First-principles data

## Cs3MnCl5 (I4/mcm)
HSE06 results
elastic constant C44: 8.52 GPa
largest spin moment on one atom: 4.468 μB
Poisson's ratio (Hill average): 0.268
longitudinal speed of sound in a polycrystal: 2.474 km/s
transverse speed of sound in a polycrystal: 1.394 km/s
elastic Debye temperature: 138.8 K

## Pd₇Al (I4/mmm)
PET-OMAD-S (machine-learned potential) results
elastic constant C44: 84.09 GPa
Poisson's ratio (Hill average): 0.378

## ZrGa₃ (I4/mmm)
SevenNet-0 (machine-learned potential) results
elastic constant C44: 21.97 GPa
Poisson's ratio (Hill average): 0.365
longitudinal speed of sound in a polycrystal: 4.201 km/s
transverse speed of sound in a polycrystal: 1.935 km/s
elastic Debye temperature: 249.4 K

## AgIn5 (P4/mmm)
PET-OMAD-S (machine-learned potential) results
elastic constant C44: 5.30 GPa
Poisson's ratio (Hill average): 0.435
longitudinal speed of sound in a polycrystal: 2.604 km/s
transverse speed of sound in a polycrystal: 0.882 km/s
elastic Debye temperature: 104.1 K

## TaMo₂ (P6₃/mmc)
MACE-MPA-0 (machine-learned potential) results
elastic constant C44: 39.12 GPa
Poisson's ratio (Hill average): 0.393
longitudinal speed of sound in a polycrystal: 4.883 km/s
transverse speed of sound in a polycrystal: 2.053 km/s
elastic Debye temperature: 270.4 K

## BaSrAg2P2 (P-3m1)
MACE-MPA-0 (machine-learned potential) results
elastic constant C44: 29.50 GPa
Poisson's ratio (Hill average): 0.255
longitudinal speed of sound in a polycrystal: 4.173 km/s
transverse speed of sound in a polycrystal: 2.393 km/s
elastic Debye temperature: 270.6 K

## CuInNiSn2 (P3m1)
MACE-MPA-0 (machine-learned potential) results
elastic constant C44: 5.87 GPa
Poisson's ratio (Hill average): 0.464
longitudinal speed of sound in a polycrystal: 3.064 km/s
transverse speed of sound in a polycrystal: 0.795 km/s
elastic Debye temperature: 99.78 K

## B2 PdCu (Pm-3m)
r²SCAN results
elastic constant C44: 97.96 GPa
Poisson's ratio (Hill average): 0.371